First-principles data

Within r2SCAN, AlZn3Cu4 in I4/mmm is found to have a cell volume per atom of 13 Å^3/atom.